Calculations on Mn adatom on free-standing monolayer 2H-WS₂ with rev-vdW-DF2 (remark: its spin or shape changed in this method; not checked against measurements) yield a formation energy when neutral (from α-Mn) of 3.37 eV.